Relaxed structures from a DFT study of the etch step *OH + *OH → *O + H2O(g) (H2O forming from OH and a neighbouring OH; once the site has reacted with 2 HBr) on bare α-Al2O3(1-102)

They can include metastable forms, forms that only their symmetry keeps from distorting, and reference structures, such as a clean host or a free molecule. Many lattices were held, and may come from another functional. Learned potentials proposed many of the starting structures, and made any amorphous part.

A slab (60 Al, 1 Br, 1 H and 90 O atoms), relaxed in r2SCAN+rVV10 with the first 50 atoms held:
152
Lattice="10.7983 0 0 0.6738 11.2722 0 0 0 25" pbc="T T F"
O 1.942 0.214 6
O 6.597 0.615 6
O 8.556 2.468 6
O 2.412 2.869 6
O 4.371 4.723 6
O 9.026 5.123 6
O 10.985 6.977 6
O 4.841 7.378 6
O 6.8 9.231 6
O 0.657 9.632 6
Al 8.32 0.701 6.405
Al 1.066 1.7 6.405
Al 4.136 2.955 6.405
Al 7.68 3.955 6.405
Al 10.75 5.21 6.405
Al 3.495 6.209 6.405
Al 6.565 7.464 6.405
Al 10.109 8.464 6.405
Al 2.38 9.719 6.405
Al 5.924 10.718 6.405
O 10.227 0.906 6.92
O 4.373 1.151 6.92
O 6.042 3.16 6.92
O 10.987 3.405 6.92
O 1.858 5.415 6.92
O 6.802 5.66 6.92
O 8.472 7.669 6.92
O 2.617 7.914 6.92
O 4.287 9.924 6.92
O 9.231 10.169 6.92
Al 2.884 0.315 7.686
Al 6.163 1.457 7.686
Al 9.498 2.569 7.686
Al 1.979 3.712 7.686
Al 5.314 4.824 7.686
Al 8.592 5.966 7.686
Al 1.129 7.078 7.686
Al 4.408 8.221 7.686
Al 7.743 9.333 7.686
Al 11.021 10.475 7.686
O 7.975 1.323 8.135
O 1.775 1.754 8.135
O 3.791 3.577 8.135
O 8.389 4.008 8.135
O 10.404 5.831 8.135
O 4.204 6.263 8.135
O 6.22 8.086 8.135
O 10.818 8.517 8.135
O 2.035 10.34 8.135
O 6.633 10.772 8.135
O 5.484 1.727 9.413
O 10.091 2.151 9.411
O 1.305 3.977 9.411
O 5.905 4.404 9.414
O 7.915 6.232 9.41
O 1.726 6.659 9.412
O 3.733 8.49 9.41
O 8.341 8.915 9.41
O 10.345 10.745 9.412
O 4.154 11.172 9.412
Al 8.591 0.928 9.804
Al 1.105 2.061 9.801
Al 4.404 3.184 9.807
Al 7.717 4.309 9.802
Al 11.027 5.431 9.804
Al 3.535 6.558 9.806
Al 6.838 7.687 9.803
Al 10.152 8.813 9.804
Al 2.654 9.946 9.801
Al 5.965 11.071 9.804
O 7.094 0.097 10.495
O 1.236 0.35 10.497
O 2.908 2.355 10.508
O 7.846 2.6 10.497
O 9.524 4.603 10.492
O 3.658 4.851 10.508
O 5.34 6.854 10.494
O 10.28 7.105 10.493
O 1.157 9.116 10.491
O 6.094 9.362 10.493
Al 3.038 0.644 11.187
Al 6.344 1.776 11.187
Al 9.646 2.897 11.184
Al 2.173 4.02 11.221
Al 5.469 5.144 11.194
Al 8.783 6.273 11.185
Al 1.285 7.405 11.187
Al 4.597 8.527 11.181
Al 7.904 9.657 11.179
Al 11.207 10.787 11.181
O 4.85 0.542 11.578
O 9.461 0.973 11.585
O 0.658 2.802 11.566
O 5.255 3.223 11.589
O 7.279 5.046 11.576
O 1.09 5.475 11.583
O 3.097 7.31 11.573
O 7.705 7.731 11.573
O 9.712 9.563 11.576
O 3.516 9.99 11.575
O 9.398 5.87 12.847
O 0.621 7.717 12.845
O 5.216 8.133 12.848
O 7.241 9.955 12.848
O 2.367 0.957 12.865
O 6.968 1.372 12.852
O 8.993 3.185 12.862
O 2.738 3.594 12.937
O 4.789 5.442 12.854
O 1.033 10.397 12.85
Al 5.482 0.122 13.285
Al 8.786 1.248 13.311
Al 1.257 2.427 13.269
Al 4.546 3.508 13.328
Al 7.877 4.629 13.303
Al 0.416 5.732 13.311
Al 3.693 6.883 13.298
Al 7.027 8.001 13.299
Al 10.308 9.136 13.302
Al 2.825 10.222 13.284
O 4.647 10.547 14.04
O 10.611 1.553 14.107
O 4.708 1.782 14.072
O 6.386 3.794 14.064
O 0.539 4.009 14.078
O 2.197 6.085 14.052
O 7.145 6.299 14.058
O 8.813 8.313 14.065
O 2.971 8.555 14.069
O 9.588 10.813 14.069
Al 3.15 0.888 14.525
Al 6.624 2.003 14.581
Al 9.694 3.263 14.61
Al 5.515 5.494 14.584
Al 9.045 6.502 14.575
Al 1.325 7.746 14.586
Al 4.87 8.74 14.579
Al 7.947 10.008 14.583
Al 0.689 11.006 14.578
Al 2.4 4.407 14.865
O 6.392 0.227 14.976
O 8.352 2.077 14.987
O 4.177 4.325 14.984
O 8.802 4.74 14.982
O 10.762 6.596 14.951
O 4.634 6.981 14.977
O 6.591 8.846 14.981
O 11.257 9.245 14.981
O 2.425 11.092 14.99
O 2.272 2.398 15.095
H 1.737 2.292 15.897
Br 1.584 4.6 17.087

A slab (60 Al, 1 Br, 1 H and 90 O atoms), relaxed in r2SCAN+rVV10 with the first 50 atoms held:
152
Lattice="10.7983 0 0 0.6738 11.2722 0 0 0 25" pbc="T T F"
O 1.942 0.214 6
O 6.597 0.615 6
O 8.556 2.468 6
O 2.412 2.869 6
O 4.371 4.723 6
O 9.026 5.123 6
O 10.985 6.977 6
O 4.841 7.378 6
O 6.8 9.231 6
O 0.657 9.632 6
Al 8.32 0.701 6.405
Al 1.066 1.7 6.405
Al 4.136 2.955 6.405
Al 7.68 3.955 6.405
Al 10.75 5.21 6.405
Al 3.495 6.209 6.405
Al 6.565 7.464 6.405
Al 10.109 8.464 6.405
Al 2.38 9.719 6.405
Al 5.924 10.718 6.405
O 10.227 0.906 6.92
O 4.373 1.151 6.92
O 6.042 3.16 6.92
O 10.987 3.405 6.92
O 1.858 5.415 6.92
O 6.802 5.66 6.92
O 8.472 7.669 6.92
O 2.617 7.914 6.92
O 4.287 9.924 6.92
O 9.231 10.169 6.92
Al 2.884 0.315 7.686
Al 6.163 1.457 7.686
Al 9.498 2.569 7.686
Al 1.979 3.712 7.686
Al 5.314 4.824 7.686
Al 8.592 5.966 7.686
Al 1.129 7.078 7.686
Al 4.408 8.221 7.686
Al 7.743 9.333 7.686
Al 11.021 10.475 7.686
O 7.975 1.323 8.135
O 1.775 1.754 8.135
O 3.791 3.577 8.135
O 8.389 4.008 8.135
O 10.404 5.831 8.135
O 4.204 6.263 8.135
O 6.22 8.086 8.135
O 10.818 8.517 8.135
O 2.035 10.34 8.135
O 6.633 10.772 8.135
O 5.486 1.726 9.41
O 10.09 2.153 9.406
O 1.305 3.983 9.408
O 5.906 4.406 9.414
O 7.914 6.232 9.412
O 1.725 6.658 9.416
O 3.732 8.489 9.413
O 8.341 8.912 9.412
O 10.348 10.741 9.41
O 4.153 11.17 9.413
Al 8.596 0.921 9.802
Al 1.099 2.052 9.794
Al 4.409 3.182 9.803
Al 7.719 4.313 9.802
Al 11.023 5.44 9.803
Al 3.535 6.564 9.806
Al 6.839 7.69 9.806
Al 10.154 8.819 9.809
Al 2.648 9.944 9.805
Al 5.968 11.066 9.804
O 7.095 0.093 10.491
O 1.232 0.35 10.501
O 2.909 2.354 10.501
O 7.845 2.603 10.491
O 9.524 4.608 10.493
O 3.662 4.851 10.508
O 5.339 6.856 10.496
O 10.283 7.105 10.501
O 1.157 9.112 10.495
O 6.095 9.36 10.498
Al 3.041 0.635 11.183
Al 6.353 1.766 11.179
Al 9.633 2.899 11.182
Al 2.168 4.02 11.182
Al 5.475 5.15 11.19
Al 8.783 6.275 11.194
Al 1.282 7.412 11.199
Al 4.595 8.535 11.188
Al 7.913 9.653 11.188
Al 11.207 10.783 11.208
O 0.656 2.813 11.546
O 4.852 0.54 11.572
O 9.452 0.975 11.57
O 5.268 3.221 11.581
O 7.281 5.049 11.587
O 1.094 5.471 11.593
O 3.096 7.309 11.578
O 7.706 7.728 11.58
O 9.714 9.565 11.584
O 3.505 9.991 11.583
O 6.965 1.364 12.843
O 2.375 0.969 12.854
O 9.005 3.206 12.857
O 2.757 3.569 12.902
O 4.785 5.432 12.858
O 9.406 5.878 12.862
O 0.619 7.712 12.868
O 5.221 8.122 12.851
O 7.248 9.943 12.855
O 1.004 10.397 12.876
Al 1.217 2.358 13.21
Al 5.486 0.105 13.276
Al 8.801 1.22 13.312
Al 4.604 3.491 13.304
Al 7.894 4.625 13.319
Al 0.407 5.76 13.311
Al 3.704 6.901 13.298
Al 7.044 8.001 13.313
Al 10.345 9.212 13.346
Al 2.767 10.234 13.302
O 10.594 1.564 14.013
O 4.663 10.548 14.022
O 4.706 1.793 14.066
O 6.375 3.799 14.078
O 0.587 4.017 14.121
O 2.209 6.066 14.053
O 7.154 6.29 14.075
O 8.833 8.309 14.087
O 2.972 8.547 14.07
O 9.57 10.808 14.105
Al 3.159 0.892 14.523
Al 6.621 1.983 14.573
Al 9.697 3.213 14.629
Al 2.428 4.317 14.556
Al 5.513 5.498 14.584
Al 9.062 6.506 14.594
Al 1.327 7.766 14.594
Al 4.873 8.757 14.573
Al 7.95 10.01 14.604
O 8.33 2.075 14.948
Al 0.669 11.074 14.899
O 6.37 0.222 14.974
O 4.136 4.323 14.988
O 8.837 4.728 14.991
O 10.793 6.574 14.992
O 4.635 6.982 14.983
O 6.594 8.84 14.988
O 11.276 9.246 15.025
O 2.471 11.083 14.955
O 2.252 2.418 15.146
H 1.581 2.14 15.811
Br 10.561 0.976 17.021

A slab (60 Al, 2 Br, 2 H and 90 O atoms), relaxed in r2SCAN+rVV10 with the first 50 atoms held:
154
Lattice="10.7983 0 0 0.6738 11.2722 0 0 0 25" pbc="T T F"
O 1.942 0.214 6
O 6.597 0.615 6
O 8.556 2.468 6
O 2.412 2.869 6
O 4.371 4.723 6
O 9.026 5.123 6
O 10.985 6.977 6
O 4.841 7.378 6
O 6.8 9.231 6
O 0.657 9.632 6
Al 8.32 0.701 6.405
Al 1.066 1.7 6.405
Al 4.136 2.955 6.405
Al 7.68 3.955 6.405
Al 10.75 5.21 6.405
Al 3.495 6.209 6.405
Al 6.565 7.464 6.405
Al 10.109 8.464 6.405
Al 2.38 9.719 6.405
Al 5.924 10.718 6.405
O 10.227 0.906 6.92
O 4.373 1.151 6.92
O 6.042 3.16 6.92
O 10.987 3.405 6.92
O 1.858 5.415 6.92
O 6.802 5.66 6.92
O 8.472 7.669 6.92
O 2.617 7.914 6.92
O 4.287 9.924 6.92
O 9.231 10.169 6.92
Al 2.884 0.315 7.686
Al 6.163 1.457 7.686
Al 9.498 2.569 7.686
Al 1.979 3.712 7.686
Al 5.314 4.824 7.686
Al 8.592 5.966 7.686
Al 1.129 7.078 7.686
Al 4.408 8.221 7.686
Al 7.743 9.333 7.686
Al 11.021 10.475 7.686
O 7.975 1.323 8.135
O 1.775 1.754 8.135
O 3.791 3.577 8.135
O 8.389 4.008 8.135
O 10.404 5.831 8.135
O 4.204 6.263 8.135
O 6.22 8.086 8.135
O 10.818 8.517 8.135
O 2.035 10.34 8.135
O 6.633 10.772 8.135
O 5.486 1.722 9.407
O 10.091 2.152 9.408
O 1.307 3.981 9.41
O 5.907 4.409 9.41
O 7.913 6.231 9.413
O 1.727 6.659 9.413
O 3.732 8.49 9.415
O 8.34 8.915 9.409
O 10.347 10.744 9.411
O 4.149 11.171 9.414
Al 8.597 0.93 9.805
Al 1.097 2.055 9.795
Al 4.417 3.176 9.796
Al 7.719 4.305 9.804
Al 11.019 5.432 9.804
Al 3.537 6.563 9.805
Al 6.841 7.693 9.805
Al 10.151 8.815 9.806
Al 2.648 9.95 9.805
Al 5.963 11.075 9.805
O 7.095 0.096 10.491
O 1.233 0.352 10.503
O 2.913 2.357 10.507
O 7.844 2.598 10.49
O 9.522 4.6 10.496
O 3.668 4.854 10.511
O 5.34 6.856 10.504
O 10.28 7.102 10.497
O 1.156 9.115 10.494
O 6.092 9.364 10.493
Al 3.04 0.643 11.194
Al 6.367 1.754 11.199
Al 9.629 2.892 11.205
Al 2.176 4.017 11.188
Al 5.475 5.151 11.19
Al 8.774 6.268 11.191
Al 1.285 7.408 11.183
Al 4.597 8.539 11.183
Al 7.903 9.665 11.184
Al 11.196 10.795 11.194
O 4.846 0.547 11.58
O 9.449 0.977 11.586
O 0.661 2.808 11.55
O 5.28 3.221 11.552
O 7.277 5.04 11.591
O 1.1 5.471 11.582
O 3.097 7.309 11.58
O 7.705 7.734 11.569
O 9.712 9.561 11.575
O 3.511 9.993 11.585
O 9.401 5.874 12.846
O 7.237 9.952 12.849
O 2.35 0.968 12.87
O 6.93 1.39 12.877
O 8.999 3.172 12.879
O 2.8 3.587 12.908
O 4.76 5.403 12.89
O 0.62 7.706 12.851
O 5.211 8.124 12.851
O 1.029 10.389 12.858
Al 1.168 2.358 13.229
Al 4.65 3.44 13.242
Al 5.511 0.176 13.312
Al 7.916 4.567 13.326
Al 0.383 5.748 13.285
Al 3.702 6.907 13.3
Al 7.04 8.023 13.291
Al 10.306 9.156 13.305
Al 2.822 10.234 13.304
Al 8.727 1.317 13.353
O 0.576 4.024 14.044
O 7.168 6.321 14.035
O 4.639 10.56 14.049
O 10.588 1.534 14.088
O 4.665 1.801 14.073
O 6.329 3.835 14.092
O 2.217 6.066 14.058
O 8.828 8.31 14.066
O 2.97 8.548 14.082
O 9.577 10.82 14.076
Al 2.346 4.315 14.522
Al 5.597 5.544 14.542
Al 3.128 0.913 14.555
Al 9.046 6.5 14.577
Al 1.316 7.758 14.582
Al 4.884 8.759 14.583
Al 7.951 10.009 14.587
Al 0.663 11.022 14.595
Al 6.563 2.005 14.936
Al 9.72 3.223 14.925
O 6.371 0.19 14.986
O 8.325 2.069 15.01
O 8.791 4.75 14.979
O 10.782 6.571 14.965
O 4.648 6.971 14.976
O 6.601 8.829 14.978
O 11.253 9.246 14.985
O 2.409 11.111 14.992
O 2.266 2.471 15.119
O 4.083 4.373 15.107
H 4.367 3.762 15.846
H 1.594 2.368 15.852
Br 5.672 2.635 17.078
Br 10.778 3.005 17.071

A slab (60 Al, 2 Br, 2 H and 90 O atoms), relaxed in r2SCAN+rVV10 with the first 50 atoms held:
154
Lattice="10.7983 0 0 0.6738 11.2722 0 0 0 25" pbc="T T F"
O 1.942 0.214 6
O 6.597 0.615 6
O 8.556 2.468 6
O 2.412 2.869 6
O 4.371 4.723 6
O 9.026 5.123 6
O 10.985 6.977 6
O 4.841 7.378 6
O 6.8 9.231 6
O 0.657 9.632 6
Al 8.32 0.701 6.405
Al 1.066 1.7 6.405
Al 4.136 2.955 6.405
Al 7.68 3.955 6.405
Al 10.75 5.21 6.405
Al 3.495 6.209 6.405
Al 6.565 7.464 6.405
Al 10.109 8.464 6.405
Al 2.38 9.719 6.405
Al 5.924 10.718 6.405
O 10.227 0.906 6.92
O 4.373 1.151 6.92
O 6.042 3.16 6.92
O 10.987 3.405 6.92
O 1.858 5.415 6.92
O 6.802 5.66 6.92
O 8.472 7.669 6.92
O 2.617 7.914 6.92
O 4.287 9.924 6.92
O 9.231 10.169 6.92
Al 2.884 0.315 7.686
Al 6.163 1.457 7.686
Al 9.498 2.569 7.686
Al 1.979 3.712 7.686
Al 5.314 4.824 7.686
Al 8.592 5.966 7.686
Al 1.129 7.078 7.686
Al 4.408 8.221 7.686
Al 7.743 9.333 7.686
Al 11.021 10.475 7.686
O 7.975 1.323 8.135
O 1.775 1.754 8.135
O 3.791 3.577 8.135
O 8.389 4.008 8.135
O 10.404 5.831 8.135
O 4.204 6.263 8.135
O 6.22 8.086 8.135
O 10.818 8.517 8.135
O 2.035 10.34 8.135
O 6.633 10.772 8.135
O 5.483 1.727 9.411
O 10.095 2.153 9.409
O 1.306 3.977 9.413
O 5.907 4.408 9.412
O 7.915 6.231 9.411
O 1.725 6.659 9.413
O 3.731 8.488 9.411
O 8.34 8.915 9.409
O 10.348 10.744 9.412
O 4.147 11.173 9.411
Al 8.595 0.932 9.806
Al 1.102 2.054 9.801
Al 4.408 3.184 9.806
Al 7.721 4.306 9.805
Al 11.022 5.434 9.804
Al 3.535 6.557 9.805
Al 6.84 7.687 9.802
Al 10.15 8.814 9.802
Al 2.657 9.952 9.8
Al 5.955 11.074 9.801
O 7.09 0.097 10.49
O 1.24 0.352 10.517
O 2.91 2.349 10.515
O 7.849 2.599 10.488
O 9.528 4.603 10.493
O 3.658 4.851 10.505
O 5.339 6.856 10.496
O 10.277 7.106 10.496
O 1.158 9.119 10.496
O 6.09 9.362 10.487
Al 3.031 0.653 11.224
Al 6.353 1.774 11.18
Al 9.65 2.901 11.2
Al 2.165 4.015 11.196
Al 5.479 5.148 11.191
Al 8.774 6.267 11.192
Al 1.283 7.405 11.184
Al 4.599 8.527 11.175
Al 7.894 9.661 11.175
Al 11.203 10.79 11.188
O 4.839 0.543 11.577
O 9.458 0.973 11.576
O 0.671 2.792 11.572
O 5.268 3.228 11.574
O 7.286 5.041 11.584
O 1.091 5.474 11.584
O 3.093 7.318 11.58
O 7.698 7.73 11.572
O 9.708 9.561 11.571
O 3.522 9.991 11.565
O 6.96 1.385 12.84
O 0.608 7.715 12.844
O 7.219 9.946 12.837
O 9.012 3.182 12.871
O 2.773 3.576 12.888
O 4.788 5.446 12.851
O 9.396 5.879 12.854
O 5.196 8.14 12.855
O 1.043 10.394 12.864
O 2.365 0.903 12.967
Al 5.461 0.124 13.28
Al 8.779 1.33 13.306
Al 1.234 2.361 13.28
Al 4.605 3.497 13.303
Al 7.918 4.587 13.327
Al 0.385 5.729 13.304
Al 3.707 6.908 13.298
Al 7.017 7.995 13.298
Al 10.279 9.118 13.281
Al 2.861 10.261 13.254
O 4.73 1.804 14.047
O 2.202 6.095 14.043
O 9.554 10.816 14.035
O 10.591 1.514 14.068
O 6.376 3.805 14.077
O 0.584 4.035 14.076
O 7.14 6.302 14.061
O 8.81 8.307 14.06
O 2.947 8.596 14.103
O 4.601 10.546 14.056
Al 2.424 4.337 14.544
Al 11.343 11.013 14.534
Al 6.603 1.987 14.591
Al 5.517 5.501 14.58
Al 9.033 6.499 14.588
Al 1.307 7.76 14.567
Al 4.877 8.758 14.607
Al 7.929 10.009 14.569
Al 3.289 0.937 14.811
O 6.376 0.213 14.939
Al 9.731 3.233 14.921
O 8.316 2.069 14.98
O 4.135 4.34 14.975
O 8.798 4.75 14.989
O 10.769 6.591 14.969
O 4.624 6.99 14.978
O 6.596 8.836 14.976
O 11.231 9.255 14.987
O 2.221 2.46 15.058
O 2.305 11.109 15.102
H 1.607 2.386 15.84
H 2.488 10.606 15.911
Br 3.841 0.501 17.07
Br 10.726 2.893 17.072

A slab (60 Al, 2 Br, 2 H and 90 O atoms), relaxed in r2SCAN+rVV10 with the first 50 atoms held:
154
Lattice="10.7983 0 0 0.6738 11.2722 0 0 0 25" pbc="T T F"
O 1.942 0.214 6
O 6.597 0.615 6
O 8.556 2.468 6
O 2.412 2.869 6
O 4.371 4.723 6
O 9.026 5.123 6
O 10.985 6.977 6
O 4.841 7.378 6
O 6.8 9.231 6
O 0.657 9.632 6
Al 8.32 0.701 6.405
Al 1.066 1.7 6.405
Al 4.136 2.955 6.405
Al 7.68 3.955 6.405
Al 10.75 5.21 6.405
Al 3.495 6.209 6.405
Al 6.565 7.464 6.405
Al 10.109 8.464 6.405
Al 2.38 9.719 6.405
Al 5.924 10.718 6.405
O 10.227 0.906 6.92
O 4.373 1.151 6.92
O 6.042 3.16 6.92
O 10.987 3.405 6.92
O 1.858 5.415 6.92
O 6.802 5.66 6.92
O 8.472 7.669 6.92
O 2.617 7.914 6.92
O 4.287 9.924 6.92
O 9.231 10.169 6.92
Al 2.884 0.315 7.686
Al 6.163 1.457 7.686
Al 9.498 2.569 7.686
Al 1.979 3.712 7.686
Al 5.314 4.824 7.686
Al 8.592 5.966 7.686
Al 1.129 7.078 7.686
Al 4.408 8.221 7.686
Al 7.743 9.333 7.686
Al 11.021 10.475 7.686
O 7.975 1.323 8.135
O 1.775 1.754 8.135
O 3.791 3.577 8.135
O 8.389 4.008 8.135
O 10.404 5.831 8.135
O 4.204 6.263 8.135
O 6.22 8.086 8.135
O 10.818 8.517 8.135
O 2.035 10.34 8.135
O 6.633 10.772 8.135
O 5.484 1.724 9.413
O 10.09 2.152 9.407
O 1.304 3.981 9.41
O 5.908 4.406 9.412
O 7.915 6.233 9.412
O 1.723 6.659 9.414
O 3.734 8.487 9.407
O 8.342 8.914 9.412
O 10.348 10.742 9.413
O 4.151 11.175 9.408
Al 8.593 0.927 9.806
Al 1.096 2.057 9.795
Al 4.412 3.186 9.805
Al 7.721 4.31 9.806
Al 11.018 5.438 9.806
Al 3.535 6.563 9.807
Al 6.842 7.69 9.804
Al 10.152 8.813 9.805
Al 2.657 9.94 9.794
Al 5.963 11.069 9.802
O 7.092 0.094 10.496
O 1.238 0.352 10.506
O 2.908 2.354 10.509
O 7.847 2.598 10.493
O 9.524 4.605 10.493
O 3.662 4.851 10.503
O 5.342 6.855 10.492
O 10.277 7.106 10.5
O 1.16 9.117 10.5
O 6.093 9.363 10.49
Al 3.031 0.649 11.184
Al 6.351 1.769 11.185
Al 9.636 2.904 11.193
Al 2.17 4.025 11.187
Al 5.481 5.153 11.194
Al 8.77 6.275 11.201
Al 1.288 7.402 11.193
Al 4.61 8.518 11.19
Al 7.898 9.651 11.189
Al 11.207 10.786 11.191
O 3.525 9.992 11.547
O 4.835 0.544 11.581
O 9.463 0.972 11.579
O 0.658 2.805 11.553
O 5.268 3.223 11.575
O 7.288 5.039 11.586
O 1.091 5.473 11.588
O 3.096 7.316 11.577
O 7.691 7.735 11.584
O 9.715 9.563 11.58
O 6.96 1.376 12.848
O 7.225 9.952 12.849
O 2.326 0.932 12.908
O 9.019 3.176 12.877
O 2.765 3.568 12.892
O 4.791 5.439 12.853
O 9.401 5.873 12.857
O 0.609 7.711 12.854
O 5.178 8.148 12.869
O 1.061 10.394 12.868
Al 1.189 2.401 13.242
Al 2.869 10.177 13.223
Al 5.463 0.1 13.283
Al 8.789 1.319 13.311
Al 4.61 3.511 13.297
Al 7.926 4.591 13.328
Al 0.395 5.741 13.313
Al 3.742 6.956 13.321
Al 6.955 8.01 13.325
Al 10.283 9.118 13.297
O 4.584 10.585 14.048
O 10.608 1.515 14.074
O 4.713 1.806 14.055
O 6.384 3.793 14.073
O 0.596 4.025 14.089
O 2.211 6.091 14.051
O 7.144 6.299 14.064
O 8.815 8.314 14.072
O 2.932 8.568 14.082
O 9.568 10.822 14.05
Al 3.183 0.955 14.522
Al 2.44 4.345 14.548
Al 11.383 11.012 14.55
Al 6.614 1.984 14.58
Al 5.526 5.493 14.58
Al 9.03 6.51 14.586
Al 1.318 7.757 14.59
Al 7.935 10.004 14.585
Al 9.728 3.234 14.928
Al 4.83 8.771 14.923
O 6.358 0.217 14.963
O 8.321 2.063 14.985
O 4.148 4.32 14.976
O 8.803 4.751 14.993
O 10.77 6.59 14.975
O 4.638 6.957 14.988
O 6.605 8.839 14.984
O 11.251 9.263 14.992
O 2.272 2.438 15.109
O 2.361 11.149 15.123
H 1.603 2.343 15.844
H 2.638 10.523 15.85
Br 10.737 2.87 17.074
Br 4.037 9.472 17.075

A slab (60 Al, 2 Br, 2 H and 90 O atoms), relaxed in r2SCAN+rVV10 with the first 50 atoms held:
154
Lattice="10.7983 0 0 0.6738 11.2722 0 0 0 25" pbc="T T F"
O 1.942 0.214 6
O 6.597 0.615 6
O 8.556 2.468 6
O 2.412 2.869 6
O 4.371 4.723 6
O 9.026 5.123 6
O 10.985 6.977 6
O 4.841 7.378 6
O 6.8 9.231 6
O 0.657 9.632 6
Al 8.32 0.701 6.405
Al 1.066 1.7 6.405
Al 4.136 2.955 6.405
Al 7.68 3.955 6.405
Al 10.75 5.21 6.405
Al 3.495 6.209 6.405
Al 6.565 7.464 6.405
Al 10.109 8.464 6.405
Al 2.38 9.719 6.405
Al 5.924 10.718 6.405
O 10.227 0.906 6.92
O 4.373 1.151 6.92
O 6.042 3.16 6.92
O 10.987 3.405 6.92
O 1.858 5.415 6.92
O 6.802 5.66 6.92
O 8.472 7.669 6.92
O 2.617 7.914 6.92
O 4.287 9.924 6.92
O 9.231 10.169 6.92
Al 2.884 0.315 7.686
Al 6.163 1.457 7.686
Al 9.498 2.569 7.686
Al 1.979 3.712 7.686
Al 5.314 4.824 7.686
Al 8.592 5.966 7.686
Al 1.129 7.078 7.686
Al 4.408 8.221 7.686
Al 7.743 9.333 7.686
Al 11.021 10.475 7.686
O 7.975 1.323 8.135
O 1.775 1.754 8.135
O 3.791 3.577 8.135
O 8.389 4.008 8.135
O 10.404 5.831 8.135
O 4.204 6.263 8.135
O 6.22 8.086 8.135
O 10.818 8.517 8.135
O 2.035 10.34 8.135
O 6.633 10.772 8.135
O 5.484 1.724 9.414
O 10.094 2.15 9.409
O 1.302 3.979 9.414
O 5.912 4.412 9.407
O 7.917 6.237 9.412
O 1.717 6.661 9.415
O 3.728 8.481 9.402
O 8.342 8.916 9.417
O 10.349 10.737 9.418
O 4.153 11.175 9.403
Al 8.598 0.926 9.809
Al 1.097 2.059 9.802
Al 4.409 3.192 9.805
Al 7.726 4.311 9.807
Al 11.016 5.437 9.807
Al 3.525 6.558 9.803
Al 6.846 7.693 9.803
Al 10.152 8.817 9.807
Al 2.652 9.933 9.786
Al 5.965 11.067 9.801
O 7.089 0.091 10.498
O 1.238 0.343 10.506
O 2.909 2.35 10.504
O 7.852 2.598 10.485
O 9.525 4.607 10.493
O 3.66 4.854 10.496
O 5.341 6.86 10.489
O 10.271 7.112 10.503
O 1.16 9.12 10.521
O 6.091 9.361 10.488
Al 3.027 0.651 11.164
Al 6.359 1.779 11.174
Al 9.651 2.906 11.198
Al 2.161 4.024 11.198
Al 5.486 5.161 11.182
Al 8.766 6.28 11.207
Al 1.277 7.392 11.202
Al 4.614 8.501 11.18
Al 7.893 9.65 11.198
Al 11.21 10.787 11.215
O 3.542 9.981 11.515
O 4.826 0.54 11.583
O 9.464 0.967 11.577
O 0.667 2.793 11.578
O 5.278 3.237 11.558
O 7.289 5.05 11.583
O 1.08 5.476 11.589
O 3.087 7.313 11.581
O 7.682 7.742 11.595
O 9.714 9.565 11.6
O 6.976 1.371 12.83
O 4.803 5.459 12.847
O 2.304 0.88 12.901
O 9.005 3.179 12.86
O 2.784 3.607 12.86
O 9.392 5.881 12.865
O 0.601 7.708 12.861
O 5.148 8.169 12.876
O 7.193 9.953 12.856
O 1.076 10.411 12.927
Al 2.885 10.156 13.146
Al 5.478 0.127 13.271
Al 8.794 1.34 13.303
Al 1.192 2.384 13.32
Al 4.611 3.567 13.266
Al 7.934 4.593 13.325
Al 0.394 5.72 13.332
Al 3.721 6.938 13.328
Al 6.919 8.016 13.342
Al 10.255 9.085 13.315
O 4.785 1.848 13.968
O 10.566 1.49 14.067
O 6.394 3.817 14.059
O 0.562 4.024 14.094
O 2.201 6.069 14.076
O 7.13 6.317 14.083
O 8.774 8.319 14.097
O 2.912 8.593 14.088
O 4.459 10.653 14.149
O 9.519 10.811 14.057
Al 3.262 1.124 14.427
Al 6.623 2.014 14.554
Al 2.427 4.245 14.594
Al 5.522 5.501 14.593
Al 9.013 6.508 14.595
Al 1.307 7.739 14.601
Al 7.891 10.011 14.597
Al 11.262 10.999 14.599
O 6.328 0.24 14.953
O 8.317 2.069 14.983
O 2.236 2.403 14.97
Al 9.736 3.238 14.971
O 4.16 4.317 14.971
O 8.792 4.75 14.997
O 10.749 6.592 14.983
O 4.616 6.963 14.993
Al 4.759 8.779 14.958
O 6.54 8.873 14.999
O 11.225 9.242 14.99
O 1.14 0.118 15.825
H 1.073 1.025 16.245
H 2.274 10.715 16.416
Br 10.68 2.859 17.121
Br 3.857 9.437 17.099
